gas-phase dissociation HfCl3(OSiMe3) → HfCl3 + OSiMe3 by ωB97M-V//ωB97X-D3(BJ) (remark: not checked against measurements) → bond dissociation energy at 0 K 6.18 eV